Simulation summary

The initial uptake of bis(ethylcyclopentadienyl)ruthenium after the inhibitor trimethoxy(propyl)silane (100 Pa; a full layer wherever it stays) on Ru(0001) (clean) vs. a-Ta2O5 (4.7 OH nm⁻²) (precursor at 10 Pa) was studied in transition-state theory on r2SCAN+rVV10 (no better than guessing on published processes) (remark: this method missed its lab check on sticking probabilities; first steps on ideal surfaces, not a film's selectivity; one patch of a glass that a learned potential made; the slab has a lower form; this approach missed its lab check on selectivity; uptake on Ru(0001) is rough; uptake on Ta2O5 is rough), where its log10 of the Ru(0001)/Ta2O5 uptake rate ratio at 150 °C equals 4.1 and its log10 of the Ru(0001)/Ta2O5 uptake rate ratio at 250 °C equals 2.2.
Within rev-vdW-DF2//r2SCAN+rVV10, the reaction H* + H* → H2(g) (recombinative desorption) at the two atoms of one dimer (Si-H and Si-H) on Si(001)-2×1 surface with a single subsurface As atom beneath the reactive site, otherwise clean (2.36 nm² cell) (remark: r2SCAN+rVV10 missed its lab check on barriers) is found to have a barrier height of 2.45 eV and a reverse reaction barrier relative to the adsorbed product state of 0.70 eV.
the aqueous-phase reaction of OH⁻ with SiH(SiH3)(OH)-SiH3 (Si cluster model) that breaks the Si-Si bond (3 further explicit waters, etchant at 1 mol/L, associative path) was studied in ωB97M-V/SMD//B3LYP-D4 (remark: this method missed its lab check), where its relative free energy of the product complex (PC) at 25 °C, with the sum of the isolated reactants set to zero equals -104.1 kJ mol⁻¹.
Within RPBE//rev-vdW-DF2, NH2NH on Mo(110) with 8.9 preadsorbed Cl atoms per nm² (1.12 nm² cell) (remark: the same calculation in rev-vdW-DF2 missed its lab check on clean surfaces; the layer rearranges into a higher form than its reference, and a lower one may exist) is found to have a formation energy (reference species: NH3(g), H2(g)) of 2.53 eV and a change in E_ads with respect to the pristine surface (positive = less strongly bound) of 1.97 eV.
Within r2SCAN+rVV10//rev-vdW-DF2, Pd15P2 (R-3) (remark: not checked against measurements; counts from a falsely ferromagnetic state of an element) is found to have a harmonic Gibbs free energy of formation at 200 °C from solid Pd and black phosphorus of -0.277 eV atom⁻¹, a harmonic Gibbs free energy of formation at 300 °C from solid Pd and black phosphorus of -0.279 eV atom⁻¹ and a harmonic Gibbs free energy of formation at 400 °C from solid Pd and black phosphorus of -0.281 eV atom⁻¹.
Within scalar-relativistic r2SCAN, an isolated pair of neutral Sc and As atoms (lowest electronic state found, positive if the As end is positive) is found to have a dipole at 0.25 Å internuclear separation of -1.55 D, a dipole at 0.3 Å internuclear separation of -2.44 D, a dipole at 0.35 Å internuclear separation of -2.97 D, a dipole at 0.4 Å internuclear separation of -4.08 D, a dipole at 0.45 Å internuclear separation of -3.98 D and a dipole at 0.5 Å internuclear separation of -3.02 D.
the unimolecular decomposition of SeOF3(g) to SeF3(g) and O(g) was studied in B2GP-PLYP-D3(BJ)//ωB97X-D3(BJ) (remark: not checked against measurements), where its bond dissociation energy (BDE) at 0 K equals 2.57 eV.
A carbon-for-silicon substitution next to a boron-for-silicon substitution in β-Si3N4 (in its lowest form at each charge) was studied in DFT-r2SCAN (remark: the supercell may bias an open shell's anisotropy; not checked against measurements), where its P_min (q = +1, EF at VBM), lowest principal value of the elastic dipole tensor Pij (P > 0 for expansion) equals -32.7 eV, its elastic dipole P_mid (intermediate eigenvalue, positive for outward expansion of the crystal), charge +1, EF = VBM equals -14.8 eV and its elastic dipole tensor, max. principal value (q = +1, EF at VBM, > 0 for expansion) equals -3.7 eV.
gaseous SiH2Cl (name: chlorosilyl radical) was studied in ωB97X-D3(BJ), where its q_Hirshfeld(Si) equals 0.25 e, its Hirshfeld net atomic charge on each hydrogen equals -0.06 e, its q_Hirshfeld(Cl) equals -0.13 e, its Hirshfeld spin population on the Si atom equals 0.78, its spin population (Hirshfeld) of each hydrogen atom equals 0.06 and its Hirshfeld spin population on the Cl atom equals 0.11.
A C atom (bonded to 3 H and Al, and to Hf of the surface) of intact adsorbed AlMe3 on amorphous HfO2 bearing 6.7 OH groups per square nanometer (coverage 0.84 per nm²) was studied in HSE06 ΔSCF on r2SCAN+rVV10 geometries (remark: its lab check passed, but had no case like this; one small patch, and a learned potential made the glass; a bond of the surface opens), where its carbon 1s ionisation energy referred to the adsorbate-free surface's vacuum level after calibration against a single measured line equals 288.43 eV.
Within r2SCAN on r2SCAN+rVV10 geometries, the reaction Hf-N + NH3 → Hf-NH2 + H-N of one molecule with one Hf-N bond in Hf2Si2O5N2 in the amorphous state (at one 2 Å bond picked as typical, with the attacked Hf bonded to 5 O and 1 N, and the leaving N to 2 Si and 1 Hf at angles of 100° and 139° to the bond) (remark: not checked against measurements; a learned potential made the glass; other bonds change too; the search is unsure in glasses with a metal) is found to have an energy of the molecular precursor state relative to the gas-phase molecule plus the empty glass of 0.61 eV.
Within r2SCAN + T-matrix and Boltzmann transport, substitutional niobium in diamond cubic Si (charge -1, 2 unpaired electrons, no free-carrier scattering) (remark: this method missed its lab check on dopants that give free carriers; leaves out scattering by the defect's spin or reorientation) is found to have a threshold defect concentration (10% decrease in lattice thermal conductivity κ_lat, 300 K) of 2.9e+18 per cm³ and a threshold defect concentration (50% decrease in lattice thermal conductivity κ_lat, 300 K) of 6.2e+19 per cm³.
A Zn atom (neighbours O at 1.95, 1.95, 1.98 and 2.00 Å; nearest metal Zn at 2.93 Å; 4.25 Å from the defect) at an O vacancy (charge +1; the missing O was bonded to 2 Ga and 2 Zn; nearest metals Ga at 1.6 Å, Zn at 1.9 Å, Zn at 2.4 Å, Ga at 2.4 Å and Zn at 3.5 Å) in InGaZnO4 in the amorphous state was studied in DFT-r2SCAN (remark: not checked against measurements; a learned potential made the glass; the isotropic part lacks core polarization; this form is never the stable one in HSE06), where its ⁶⁷Zn Fermi contact coupling constant equals 10.3 MHz, its ⁶⁷Zn hyperfine principal value (smallest in magnitude) equals 8.9 MHz, its ⁶⁷Zn hyperfine principal value (intermediate in magnitude) equals 9.6 MHz and its principal ⁶⁷Zn HFCC (largest in magnitude) equals 12.4 MHz.
Within HISS, non-defect Zn-O bond near the interface of a-InGaZn4O7 covered by a-HfO2 (1.9 Å into the amorphous InGaZn4O7 from interface 2, total charge 0, reaction: among the atoms of Zn-O + HF, a step that breaks Zn-O, Zn-F, O-Hf, Hf-O and O-H and forms Zn-F, O-Hf, O-H and Hf-O) (remark: one path at one site in one model; a more direct path may be much lower; may include a change elsewhere in the stack; not checked against measurements) is found to have an Ea (forward) of 1.35 eV and a back-reaction barrier, Eb,rev of 0.94 eV.
Within PBE0-D3(BJ)//ωB97X-D3(BJ), the gas-phase dissociative ionization e⁻ + RuF5 → RuF4 + F⁺ + 2 e⁻ (remark: not checked against measurements) is found to have a thermodynamic threshold energy at 0 K of 19.98 eV.
Within LAK on r2SCAN geometries, a Ga atom (bonded to 4 O; 3.02 Å from the defect) at an O vacancy (charge +2; the missing O was bonded to 1 In and 3 Zn; nearest metals Zn at 2.2 Å, In at 2.4 Å, Zn at 2.8 Å, Ga at 3.0 Å and Zn at 3.0 Å) in amorphous In-Ga-Zn-O (In:Ga:Zn = 1:3:6) (remark: such values missed their lab check; a learned potential made the glass; the sign means little, as η is near 1) is found to have a ⁷¹Ga quadrupole coupling constant (C_Q) of -9.1 MHz.
Within r2SCAN+rVV10//rev-vdW-DF2, a (211) slab of Cu-Al compound CuAl2 (I4/mcm) (outer planes as cut: Al/Al/Al/Al at depths of 0.0/0.3/0.4/0.7 Å, axes: 6.0 × 6.0 × 4.9 Å) (remark: not checked against measurements) is found to have a work function Φ of 4.27 eV.
polar Pca2₁ HfO2 containing Sr on 3.12% of cation sites together with compensating O-site vacancies on 1.56% of O sites ((111) film at -2% biaxial strain, one quasi-random Hf31SrO63 cell, single domain, axis 1 the long one and 3 along the polarization as counted from fluorite) was studied in DFT-PBEsol (remark: not checked against measurements), where its stiffness tensor element c44 equals 90 GPa, its stiffness tensor element c55 equals 92 GPa and its stiffness tensor element c66 equals 127 GPa.
Within ωB97M-V/C-PCM//B3LYP-D4 with no outer waters and a literature proton hydration energy, the aqueous equilibrium [GeF2(OH)2(H2O)2] ⇌ [GeF2(OH)3]⁻ + H2O + H⁺ (remark: the same calculation in ωB97M-V/SMD missed its lab check) is found to have an acidity constant pK_a at 25 °C of -6.8.
the reaction AlCl2F* → AlCl2* + F* on Al-terminated γ-TiAl(110) was studied in optB88-vdW//rev-vdW-DF2 (remark: the same calculation in rev-vdW-DF2 missed its lab check), where its activation barrier relative to the adsorbed reactant equals 0.60 eV and its transition-state energy referenced to the vapour-phase reactant equals -1.52 eV.
Copper diffusion via vacancies in Ru-Al compound RuAl (Pm-3m) (on Al's site, paired with a vacancy of Al) was studied in DFT-r2SCAN (remark: not checked against measurements; a structure wasn't relaxed in its final electronic state; the vacancy wasn't relaxed in its final electronic state), where its vacancy–solute binding energy, positive for attraction equals 0.14 eV.
Within RPBE, F2 adsorbed on bare Ru(0001) (coverage 0.99 per nm², reacted: split into 2 × F (on Ru), 1 F-F bond opened) is found to have a minimum F-Ru distance between adsorbate F and surface Ru of 2.25 angstrom.
Within ωB97M-V//PBE0-D3(BJ), the gas-phase reaction Ni(dmamp)2 → Ni(dmamp) + dmamp (dmamp: 1-dimethylamino-2-methyl-2-propoxo) (remark: not checked against measurements; a ground state's spin is unsure) is found to have a bond dissociation energy at 298 K (as an enthalpy) of 442.2 kJ mol⁻¹, a ΔG_rxn at 298 K and 1 bar of 367 kJ mol⁻¹, a ΔG_rxn at 500 K and 1 bar of 314 kJ mol⁻¹ and a ΔG_rxn at 700 K and 1 bar of 262 kJ mol⁻¹.
gaseous Ru(allyl)I(CO) (name: (allyl)(carbonyl)iodoruthenium) was studied in ωB97M-V without VV10//ωB97X-D3(BJ) (remark: not checked against measurements), where its α_iso (static, electronic) equals 18.7 Å³.
the vapor-phase conversion of MoO2I2 and Si2H6 into MoH(O)2I and SiH3SiH2I by exchange of ligands was studied in transition-state theory with Eckart tunneling on ωB97M-V//ωB97X-D3(BJ) (remark: not checked against measurements), where its log10 of the fraction of collisions leading to reaction at 100 °C (high-pressure limit) equals -20.8, its log10 of the fraction of collisions leading to reaction at 200 °C (high-pressure limit) equals -17.6, its log10 of the fraction of collisions leading to reaction at 300 °C (high-pressure limit) equals -15.4 and its log10 of the fraction of collisions leading to reaction at 400 °C (high-pressure limit) equals -13.9.
An In atom (with a share of the trapped electrons; neighbours O at 2.16, 2.23, 2.34 and 2.62 Å; nearest metal Zn at 2.73 Å; 3.13 Å from the defect) at interstitial H (charge -1; as a hydroxyl; nearest metals Zn at 2.4 Å, Ga at 2.6 Å, Ga at 2.7 Å, Zn at 3.0 Å and Ga at 3.0 Å) in amorphous In-Ga-Zn-O (In:Ga:Zn = 1:1:2) was studied in DFT-r2SCAN (remark: such values missed their lab check, which had only other elements; a learned potential made the glass; metals trap two of the electrons, and in HSE06 such forms are almost never as stable as charge +1), where its indium-115 quadrupolar coupling C_Q equals -407 MHz and its quadrupole asymmetry parameter η equals 0.29.
the vapor-phase conversion of ScBr3 and Al(CH3)3 into Sc(CH3)Br2 and Al(CH3)2Br by exchange of ligands was studied in CCSD(T)//ωB97X-D3(BJ) (remark: not checked against measurements), where its heat of reaction ΔH at 298 K equals 47.2 kJ mol⁻¹.
Within DD-PBE0 on HSE06 geometries, the indium vacancy in zinc blende InP (F-43m) (charge -1, spin 1, about C2v symmetry, nucleus: P with 3 In at 2.56 Å, with the most spin, mean of 2 alike) (remark: a lower, rearranged state exists; the ground state is unsure; the isotropic part lacks core polarization) is found to have an isotropic hfcc a(³¹P) of 119 MHz and a b(³¹P) (A∥ = a + 2b) of 107 MHz.
Within DFT-HSE06, wurtzite Al0.75Sc0.25N co-doped with Zn (8.33% of cation sites) and Zr (8.33% of cation sites) (stress-free, one quasi-random Al28Sc12Zr4Zn4N48 cell) (remark: this method missed its lab check) is found to have a computed VBM–CBM gap (counting any defect levels) of 3.27 eV.
Within r2SCAN+rVV10, wurtzite AlN co-doped with Mg (16.7% of cation sites) and Hf (16.7% of cation sites) ((0001) film at -2% biaxial strain, one quasi-random Al32Mg8Hf8N48 cell) (remark: this method missed its lab check) is found to have a thickness-mode electromechanical coupling coefficient kt² of 10.2 %.
An In atom (neighbours O at 2.03, 2.12, 2.15, 2.16 and 2.47 Å; nearest metal Ga at 3.10 Å; 2.49 Å from the defect) at an O vacancy (charge +1; the missing O was bonded to 3 In and 1 Zn; nearest metals In at 1.4 Å, In at 2.5 Å, In at 2.6 Å, Zn at 2.6 Å and Zn at 3.6 Å) in amorphous In-Ga-Zn oxide (In:Ga:Zn = 2:1:1) was studied in DFT-r2SCAN (remark: a learned potential made the glass; it may ionize in a larger cell; this form is never the stable one in HSE06), where its s-orbital spin population in the atom's PAW sphere equals 0.014 electrons, its spin-up minus spin-down p occupancy of the atom's PAW sphere equals 0.004 electrons and its d spin density integrated over the atom's PAW sphere equals 0.002 electrons.
substitutional Ag on one Si site 3.1 Å below the Si-terminated C54-TiSi2(111) surface (axes a < b < c) was studied in RPBE on rescaled rev-vdW-DF2 geometries (remark: the same calculation in rev-vdW-DF2 missed its lab check on pure metals; the clean surface is partly reconstructed), where its substitution energy of Ag for Si relative to bulk Ag and bulk Si equals 1.73 eV and its segregation energy relative to the equivalent site 4.4 Å below the surface (negative if this site is favored) equals -0.22 eV.